Relaxed structures from a DFT study of AlH3(N(CH3)3) adsorbed on Al-terminated RuAl(100) precovered with 1.9 dmbd per nm²

They can include metastable forms and reference structures, such as a clean host or a free molecule. Learned potentials proposed many of the starting structures, and made any amorphous part.

A slab (Al73C21H42NRu54), relaxed in rev-vdW-DF2 with the first 72 atoms held:
191
Lattice="12.6974 0 0 0 12.6974 0 0 0 30" pbc="T T F"
Al 0 0 6
Al 4.233 0 6
Al 8.465 0 6
Al 2.116 2.116 6
Al 6.349 2.116 6
Al 10.581 2.116 6
Al 0 4.233 6
Al 4.233 4.233 6
Al 8.465 4.233 6
Al 2.116 6.349 6
Al 6.349 6.349 6
Al 10.581 6.349 6
Al 0 8.465 6
Al 4.233 8.465 6
Al 8.465 8.465 6
Al 2.116 10.581 6
Al 6.349 10.581 6
Al 10.581 10.581 6
Ru 2.116 0 7.496
Ru 6.349 0 7.496
Ru 10.581 0 7.496
Ru 0 2.116 7.496
Ru 4.233 2.116 7.496
Ru 8.465 2.116 7.496
Ru 2.116 4.233 7.496
Ru 6.349 4.233 7.496
Ru 10.581 4.233 7.496
Ru 0 6.349 7.496
Ru 4.233 6.349 7.496
Ru 8.465 6.349 7.496
Ru 2.116 8.465 7.496
Ru 6.349 8.465 7.496
Ru 10.581 8.465 7.496
Ru 0 10.581 7.496
Ru 4.233 10.581 7.496
Ru 8.465 10.581 7.496
Al 0 0 8.993
Al 4.233 0 8.993
Al 8.465 0 8.993
Al 2.116 2.116 8.993
Al 6.349 2.116 8.993
Al 10.581 2.116 8.993
Al 0 4.233 8.993
Al 4.233 4.233 8.993
Al 8.465 4.233 8.993
Al 2.116 6.349 8.993
Al 6.349 6.349 8.993
Al 10.581 6.349 8.993
Al 0 8.465 8.993
Al 4.233 8.465 8.993
Al 8.465 8.465 8.993
Al 2.116 10.581 8.993
Al 6.349 10.581 8.993
Al 10.581 10.581 8.993
Ru 2.116 0 10.489
Ru 6.349 0 10.489
Ru 10.581 0 10.489
Ru 0 2.116 10.489
Ru 4.233 2.116 10.489
Ru 8.465 2.116 10.489
Ru 2.116 4.233 10.489
Ru 6.349 4.233 10.489
Ru 10.581 4.233 10.489
Ru 0 6.349 10.489
Ru 4.233 6.349 10.489
Ru 8.465 6.349 10.489
Ru 2.116 8.465 10.489
Ru 6.349 8.465 10.489
Ru 10.581 8.465 10.489
Ru 0 10.581 10.489
Ru 4.233 10.581 10.489
Ru 8.465 10.581 10.489
Al 4.227 4.223 11.944
Al 0.014 0.003 11.969
Al 8.472 0 11.977
Al 2.099 2.131 11.971
Al 6.35 2.113 11.953
Al 10.585 2.118 11.974
Al 8.475 4.242 11.956
Al 12.692 4.23 11.968
Al 2.103 6.339 11.971
Al 6.354 6.354 11.965
Al 10.578 6.355 11.988
Al 4.234 8.479 11.964
Al 8.468 8.459 11.966
Al 12.69 8.471 11.971
Al 2.106 10.568 11.957
Al 6.348 10.579 11.963
Al 10.58 10.584 11.972
Al 4.254 12.682 11.971
Ru 2.142 0.008 13.459
Ru 10.636 0.01 13.516
Ru 4.218 2.084 13.493
Ru 8.484 2.107 13.491
Ru 12.673 2.083 13.541
Ru 2.109 4.239 13.525
Ru 10.58 4.203 13.54
Ru 6.352 4.266 13.497
Ru 4.223 6.355 13.467
Ru 2.129 8.43 13.502
Ru 6.328 8.432 13.521
Ru 4.233 10.58 13.538
Ru 8.489 10.598 13.501
Ru 6.343 12.695 13.546
Ru 0.024 6.35 13.557
Ru 8.424 6.351 13.564
Ru 10.579 8.509 13.558
Ru 12.648 10.631 13.55
Al 6.351 2.139 14.714
Al 4.232 4.217 14.697
Al 2.095 10.572 14.701
Al 6.367 10.559 14.738
Al 8.497 0.01 14.847
Al 0.002 4.201 14.771
Al 8.456 4.211 14.763
Al 10.577 6.352 14.755
Al 0.019 8.499 14.762
Al 8.444 8.49 14.764
Al 2.117 2.099 14.863
Al 4.219 8.44 14.878
Al 0.126 0.031 15.035
Al 10.552 2.056 15.018
Al 2.172 6.339 15.008
Al 6.252 6.349 15.027
Al 10.544 10.679 15.049
Al 4.209 12.693 14.992
C 0.826 0.21 16.995
C 3.862 0.164 17.032
C 10.246 1.638 17.033
C 5.675 6.429 17.022
C 2.593 6.487 17.023
C 10.28 11.227 17.042
C 9.061 0.781 17.249
C 1.678 1.424 17.225
H 5.137 5.486 17.214
H 1.393 11.975 17.167
C 9.076 12.084 17.247
H 11.169 1.139 17.347
C 3.068 1.373 17.297
H 4.881 2.551 17.342
H 7.831 2.558 17.323
H 12.649 2.737 17.257
H 3.085 5.541 17.3
C 4.842 7.63 17.301
C 3.452 7.661 17.304
H 1.719 8.955 17.336
H 7.909 10.293 17.343
H 11.214 11.733 17.321
H 3.339 11.933 17.311
H 6.877 1.053 17.408
H 6.901 11.755 17.45
H 6.663 8.744 17.457
H 4.826 0.202 17.564
H 10.15 2.585 17.59
H 3.41 3.527 17.57
H 1.644 6.56 17.58
H 5.229 9.784 17.607
H 10.191 10.307 17.647
H 0.015 0.217 17.742
C 7.825 1.525 17.707
H 1.46 3.573 17.689
H 6.577 6.438 17.658
H 3.233 9.817 17.708
C 7.871 11.318 17.733
C 0.92 2.62 17.77
C 3.871 2.554 17.782
C 5.637 8.791 17.847
C 2.702 8.863 17.828
H 7.815 1.598 18.81
H 0.69 2.46 18.839
H 7.885 11.243 18.838
H 3.995 2.486 18.878
H 2.504 8.73 18.908
H 5.705 8.718 18.948
H 10.667 0.469 19.502
H 10.486 11.524 20.199
H 12.077 12.359 20.249
C 10.99 12.5 20.311
H 10.956 3.009 20.51
H 8.885 1.321 20.9
N 10.651 0.416 21.617
H 0.442 1.779 21.615
H 8.653 12.367 21.573
C 9.188 0.628 21.695
Al 11.603 2.24 21.772
H 10.589 11.249 22.649
H 8.938 1.068 22.668
H 12.177 12.087 22.651
C 11.092 12.229 22.718
H 11.114 2.695 23.235
H 10.852 0.003 23.679
